## MnTiF6·6H2O (R-3)
r2SCAN+U+rVV10 results
ω_max: 3716 cm⁻¹
highest zone-center longitudinal optical phonon frequency: 3694 cm⁻¹
average phonon wavenumber: 944 cm⁻¹
Debye temperature Θ_D based on the mean phonon frequency ⟨ω⟩: 1811 K
max. phononic bandgap width: 1936 cm⁻¹
zero-point energy (ZPE): 175.6 meV atom⁻¹